KZnSb (P-6m2), V_{K}^{0}, 24 atoms per supercell, pure elements as reference; DFT-PBEsol (remark: doubtful); formation energy E_f: 1.97 eV
CoPtAl2 (P2_1); DFT-PBEsol; formation energy referenced to the P213 phases of PtAl and CoAl: 25.14 meV atom⁻¹; Poisson's ratio (Hill): 0.316; longitudinal wave velocity of the polycrystalline aggregate: 5.387 km/s; aggregate shear-wave velocity VS: 2.796 km/s; Debye temperature from elastic wave velocities: 394.0 K
Ca2Ni (Pnma), (010) slab, slab thickness = 9.9 Å; DFT-PBEsol; E_surf: 0.81 J m⁻²
Cu3AsS4 (P-43m), Sb_{S}, 1 of 16 replaced; PET-OMAD-S (machine-learned potential) (remark: doubtful: the cell isn't fully relaxed); substitutional energy: 1.16 eV